First-principles data

fluorite CaF2, Cl dopant on a F site
functional: DD-RSH-CAM
nearest-neighbour Cl–F distance, charge state +4: 1.57 Å
Cl off-site displacement, q = +4: 1.81 Å
nearest-neighbour Cl–F distance, charge state +2: 1.78 Å
Cl off-site displacement, q = +2: 0.04 Å
nearest-neighbour Cl–Ca distance, charge state 0: 2.59 Å
Cl off-site displacement, q = 0: 0.00 Å

sellaite (MgF2), interstitial Cl
functional: HSE06
remark: the guest may have taken a host atom's site
nearest-neighbour Cl–F distance, charge state +3: 1.75 Å
nearest-neighbour Cl–F distance, charge state +2: 1.76 Å

rhombohedral AlF3, Cl dopant on a F site
functional: HSE06
nearest-neighbour Cl–F distance, charge state +2: 1.66 Å
Cl off-site displacement, q = +2: 1.05 Å
nearest-neighbour Cl–Al distance, charge state +1: 2.36 Å
Cl off-site displacement, q = +1: 0.76 Å
nearest-neighbour Cl–Al distance, charge state 0: 2.18 Å
Cl off-site displacement, q = 0: 0.58 Å